LDA run on MoNiCu₂ in P4mm, #99 finished: density of states within about 0.2 eV of the Fermi energy = 0.681 states/eV per atom, average vF = 3.567 10⁵ m/s
HSE06 run on TiAl3-type Pd₃In, Si-on-Pd substitution (site 2 of 2), 1-in-24 replacement finished: density of states within about 0.4 eV of the Fermi energy = 0.289 states/eV per atom
LDA (VWN) run on Ti6Ni7Al16 in Fm-3m, Co substituting for Ni (site 1 of 2), 1 in 7 finished: density of states within about 0.4 eV of the Fermi energy = 0.434 states/eV per atom
SevenNet-0 (machine-learned potential) run on AgZn₂GaO₄ in I4̄2m, #121 (remark: without LO-TO splitting) finished: top zone-centre optical mode = 601 1/cm